Simulation summary

With DFT-r2SCAN, we obtain for La3CuO6 (space group #10) (remark: doubtful) a CBM effective mass of 2.07 mₑ.